Computed values

| formula | symmetry | system | method | remark | change in the relaxed work of separation per Bi atom (its segregation energy from the crystal to the new surface, negative if it embrittles) [eV] | relative change in the relaxed work of separation (from the pure crystal's) [%] | relaxed work of separation (both faces together) [J/m²] |
|---|---|---|---|---|---|---|---|
| cubic Si (elemental silicon) | #227 | cleavage fracture on a (111) plane decorated with Bi_Si substitutional defects, 1.95 Bi atoms/nm² (1 per 4 primitive surface cells), charge-neutral supercell, cleaved between atomic layers 2.36 Å apart | r²SCAN | not checked against measurements; may depend on the slab's thickness; less certain, as the guest may lift the face's reconstruction | -2.24 | -23.1 | 2.33 |